Computed values

DFT (r2SCAN) run on CoRhGaAl (F4̄3m) finished: mean atoms-in-molecules (AIM) charge on Co = -0.60 e, mean atoms-in-molecules (AIM) charge on Rh = -1.83 e, mean atoms-in-molecules (AIM) charge on Ga = 0.42 e, mean atoms-in-molecules (AIM) charge on Al = 2.00 e
r²SCAN+rVV10 run on CsPH₂Cl₈ (P1̄) finished: mean atoms-in-molecules (AIM) charge on Cs = 0.88 e, mean atoms-in-molecules (AIM) charge on P = 2.10 e, mean atoms-in-molecules (AIM) charge on H = 0.37 e, mean atoms-in-molecules (AIM) charge on Cl = -0.47 e
DFT (r2SCAN) run on ZrGeAs (P4/nmm) finished: mean atoms-in-molecules (AIM) charge on Zr = 1.64 e, mean atoms-in-molecules (AIM) charge on Ge = -0.56 e, mean atoms-in-molecules (AIM) charge on As = -1.08 e
DFT (r2SCAN) run on LiCa₂Pd₃ (R3̄m) finished: mean atoms-in-molecules (AIM) charge on Li = 0.84 e, mean atoms-in-molecules (AIM) charge on Ca = 1.31 e, mean atoms-in-molecules (AIM) charge on Pd = -1.16 e
DFT (r2SCAN) run on CaPd₂Al₃ (P6/mmm) finished: mean atoms-in-molecules (AIM) charge on Ca = 1.40 e, mean atoms-in-molecules (AIM) charge on Pd = -2.24 e, mean atoms-in-molecules (AIM) charge on Al = 1.03 e
r²SCAN+rVV10 run on CdS (Pmmn) finished: mean atoms-in-molecules (AIM) charge on Cd = 0.94 e, mean atoms-in-molecules (AIM) charge on S = -0.94 e
r²SCAN+rVV10 run on InF (Pnma) finished: mean atoms-in-molecules (AIM) charge on In = 0.82 e, mean atoms-in-molecules (AIM) charge on F = -0.82 e
DFT (r2SCAN) run on wolframite-type GaNbO₄ finished: mean atoms-in-molecules (AIM) charge on Ga = 2.06 e, mean atoms-in-molecules (AIM) charge on Nb = 2.89 e, mean atoms-in-molecules (AIM) charge on O = -1.24 e